Calculated properties

formula; space group; method; density of electronic states g(E) within roughly 0.2 eV on either side of the Fermi level [states/eV per atom]
TaNbC2; R3m; DFT (r2SCAN); 0.085